DFT results

r2SCAN+rVV10 run on hydroxylated m-ZrO2(-111) at a bridging OH coverage of 4.5 nm⁻², In atom (bonded to 3 C, and to O of the surface) of intact adsorbed InMe3, coverage = 0.75/nm2 (remark: a bond of the surface opens) finished: shortest bond length In-C = 2.18 Å, longest bond length In-C = 2.26 Å, bond length In-O (to the surface) = 2.23 Å, height above the adsorbate-free surface's top heavy atom = 1.7 Å